DFT results

When willemite-II Si3N4 (space group I-43d) is calculated with PBE+D3, the E − E(P63/m) is 81.83 meV/atom.